First-principles data

GGA-PBEsol gives Cu diffusion along the coincidence interface of Ru(0001) with Ti(0001) (16:13 interface supercell, azimuthal rotation 13.9°, misfit strain of 2.2% and 2.2% taken up by Ti) (remark: the same calculation in r2SCAN missed its lab check; an idealized interface; metastable, as the host can rebuild around the defect) a migration barrier of the Cu interstitial or interstitialcy (along [2-1-10]) of 1.49 eV and a migration barrier of the Cu interstitial or interstitialcy (along [01-10]) of 1.49 eV. harmonic transition-state theory on RPBE//rev-vdW-DF2 predicts that the elementary step SiHCl3* → SiCl3* + H* on tetragonal WSi2(112) (Si termination) with CH3 pre-adsorbed at 4.8 per nm² (supercell area of 1.24 nm²) (remark: the layer rearranges into a higher form than its reference, and a lower one may exist; may be too fast, as any rise to the separated fragments isn't counted; the reactant is unbound in this method, so this means little) has a log10 of the forward rate constant in s⁻¹ (200 °C) of -12.6, a log10 of the forward rate constant in s⁻¹ (300 °C) of -8.3 and a log10 of the forward rate constant in s⁻¹ (400 °C) of -5.3. rev-vdW-DF2 gives Al(N(CH3)2)2Cp adsorbed on Al-terminated D023-ZrAl3(110) a shortest bond from adsorbate Al to surface Al of 2.78 Å, a shortest bond from adsorbate Al to surface Zr of 2.97 Å, a shortest bond from adsorbate N to surface Al of 2.04 Å, a Al-N bond length within the adsorbate of 2.00 Å, a C-N bond length within the adsorbate of 1.48 Å and a Al-C bond length within the adsorbate of 2.18 Å. r²SCAN gives a Ga atom (bonded to 4 O; 3.90 Å from the defect) at an O vacancy with one H 2.7 Å away (charge -1; as H on metal; the missing O was bonded to 2 In and 1 Zn; the metals nearest to the vacant site are Zn at 1.7 Å, In at 1.7 Å, In at 2.3 Å, Zn at 3.2 Å and In at 3.3 Å) in amorphous InGaZnO4 of low density (5.53 g/cm³) (remark: not checked against measurements; a learned potential made the glass; metals trap two of the electrons, and in HSE06 such forms are almost never as stable as charge +1; without the cell's charged background, about 0.2 eV higher per unit of positive charge; with the core hole its sign may differ) an initial-state Ga 1s binding-energy shift (relative to its element's mean in the defect-free film) of -0.15 eV and an initial-state Ga 1s binding-energy shift (relative to the same atom without the defect) of -0.03 eV. r²SCAN ΔSCF on HSE06 geometries gives a Si atom (bonded to 1 P at 2.31 Å and 3 Si at 2.35 to 2.37 Å; bonded to the added P; 1.8 Å into the Si from the Si/SiO2 interface at the channel's lower face) at a Si dangling bond (backed by two Si and one O) with P in place of the Si (charge 0; 0.4 Å into the Si from the Si/SiO2 interface at the channel's lower face) in a stack of HfO2/SiO2 on Si(001) (remark: atoms' shifts narrowly missed their lab check; one small model of the interface; the frozen core made Si's shifts 12% too large in test molecules) a core-level Si 2p binding-energy shift (relative to the same atom without the defect) of 0.27 eV. LDA gives polar o-HfO2 with 12.5% of the cations replaced by Sc and 3.12% of the O sites left vacant as compensation ((111)-oriented film at +2% epitaxial strain, biaxial, one Hf28Sc4O62 special quasirandom structure, uniform switching through the Pbcm phase, oxygen ions passing through the cation planes) (remark: the same calculation in r2SCAN+rVV10 missed its lab check; real films switch at far lower fields) an intrinsic coercive field from the path's steepest slope (forward) of 18.7 MV/cm and an intrinsic coercive field from the path's steepest slope (backward) of 19.5 MV/cm. r²SCAN+rVV10 on rescaled r²SCAN geometries predicts that Ar migration by the interstitial mechanism in ScAl (Pm-3m) (remark: not checked against measurements; the whole cell distorts at a saddle, so it may depend much on the cell's size) has a migration barrier for diffusion in three dimensions (without zero-point energy) of 0.75 eV and a migration barrier for diffusion in three dimensions (with zero-point energy from r2SCAN) of 0.74 eV. HSE predicts that the Ni_Si defect in sinoite (disilicon dinitride oxide) (charge -2, spin 1, about C1 symmetry, nucleus: N with 2 Si at 1.64 to 1.65 Å and 1 Ni at 1.93 Å, 1.93 Å from the atom with the most spin) (remark: the sign means little, as η is near 1) has a quadrupole coupling eQVzz/h of ¹⁴N of 1.06 MHz and a field-gradient asymmetry η of 0.99.